| formula | space group | system | functional | remark | result | measured |
|---|---|---|---|---|---|---|
| BaMg2As2O8 | R-3 | at 3 GPa | r²SCAN | - | volume strain ε$_V$ -4.833 % | - |
| cristobalite-type germanium dioxide | P4$_1$2$_1$2 | -1.5% biaxial strain in the (100) plane | GGA-PBEsol | - | energy relative to the unstrained structure 1.039 meV atom⁻¹; avg. in-plane stress (+ = tension) -0.761 GPa | - |
| GaAl$_2$As$_3$ | I$\bar{4}$m2 | - | GGA-PBEsol | - | frequency of the lowest Γ-point optical mode (negative values denote imaginary frequencies) 76.84 cm^-1; direction-averaged lattice contribution to the thermal conductivity at room temperature 35.49 W m-1 K-1; κ$_{ph}$(300 K) perpendicular to the c axis 39.33 W m-1 K-1; direction-averaged lattice contribution to the thermal conductivity at room temperature with every element isotopically pure 35.79 W m-1 K-1 | - |
| anti-NiAs-type niobium nitride | - | +0.8% uniaxial strain along [0001] | GGA-PBEsol | - | electron-phonon resistivity at 300 K 15.5 uOhm cm | unstrained NbN (phase not stated): resistivity 78 μΩ cm |
| BaPbMgO$_2$Br$_2$ | Cm | - | DFT-LDA | doubtful: it includes the strain energy of another functional's geometry | E$_{form}$ -2.23 eV atom⁻¹ | - |
| ZrPt$_2$Ni | P4/mmm | - | WC | - | electronic DOS in a window of about ±0.2 eV centered on the Fermi energy 0.273 states/eV per atom; mean Fermi velocity ⟨v$_F$⟩ 2.633 10⁵ m/s | - |
| NbFe$_4$ | I4/mmm | - | PET-OMat-S (machine-learned potential) | without LO-TO splitting | highest Γ-point phonon frequency 275 cm^-1 | - |
| Cd$_2$MgS$_2$Te | Imm2 | - | TPSS | - | volume per atom 28.2 A^3/atom | - |